First-principles data

zinc-blende BN, Cr replacing B, charge -1, spin 2, about Cs symmetry, nucleus: B with 4 N at 1.51 to 1.58 Å, 2.61 Å from the atom with the most spin, mean of 2 alike by hybrid DFT (HSE06) -> ¹¹B quadrupolar coupling constant C_Q -0.48 MHz, nuclear quadrupole coupling asymmetry η 0.47, local spin population from Voronoi analysis 0.023 electrons, PAW-sphere s spin population of the atom 0.003 electrons, net p-electron spin within the atom's projector augmented-wave sphere 0.007 electrons